Simulation summary

GGA-PBE run on high-temperature hexagonal cesium copper trichloride, at 1 GPa finished: lattice constant a = 7.176 Å, lattice constant c = 5.959 Å, density = 3.785 g/cm³, mean distance to the nearest neighbour = 2.675 Å, shortest distance from Cl to its first shell of neighbours = 2.447 Å, longest distance from Cl to its first shell of neighbours = 2.447 Å; vs expt.: CsCuCl3 (α, P63/mmc) at ambient pressure: a = 7.212, c = 6.141 Å (single crystal, 430 K, X-ray diffraction)
GGA-PBEsol run on HfSnS4 [Cmmm], uniaxial [100] strain of +0.75% finished: lattice constant a = 8.520 Å, lattice constant b = 8.602 Å, lattice constant c = 3.711 Å, density = 5.194 g/cm³, mean distance to the nearest neighbour = 2.502 Å, shortest distance from S to its first shell of neighbours = 2.493 Å
GGA-PBE run on Mn3Fe3GaSi [R3m] (remark: doubtful) finished: lattice constant a = 4.025 Å, lattice constant c = 19.88 Å, density = 7.686 g/cm³, mean distance to the nearest neighbour = 2.420 Å, shortest distance from Fe to its first shell of neighbours = 2.370 Å, longest distance from Fe to its first shell of neighbours = 2.877 Å
GGA-PBE run on Co3PtNi4Si4 [Pm] finished: lattice constant a = 5.052 Å, lattice constant b = 3.731 Å, lattice constant c = 7.262 Å, density = 8.724 g/cm³, mean distance to the nearest neighbour = 2.319 Å, β of the conventional cell = 90.89 °
GGA-PBE run on Li3Cr2Zn3 [P4mm], (001) biaxial strain, ε = +0.5% finished: lattice constant a = 4.018 Å, lattice constant c = 7.857 Å, density = 4.203 g/cm³, mean distance to the nearest neighbour = 2.730 Å, shortest distance from Zn to its first shell of neighbours = 2.687 Å, longest distance from Zn to its first shell of neighbours = 2.842 Å
GGA-PBE run on PrMn6In2Sn4 [P6/mmm] finished: lattice constant a = 5.551 Å, lattice constant c = 9.085 Å
GGA-PBEsol run on CdZnSnO4 [Pmma] finished: lattice constant a = 6.168 Å, lattice constant b = 3.268 Å, lattice constant c = 8.950 Å, density = 6.636 g/cm³, mean distance to the nearest neighbour = 2.033 Å, shortest distance from Sn to its first shell of neighbours = 1.984 Å
GGA-PBEsol run on La2TaNbO8 [P2], uniaxial [001] strain of -0.5% finished: lattice constant a = 5.298 Å, lattice constant b = 5.676 Å, lattice constant c = 5.429 Å, density = 6.961 g/cm³, mean distance to the nearest neighbour = 2.000 Å, shortest distance from Nb to its first shell of neighbours = 1.856 Å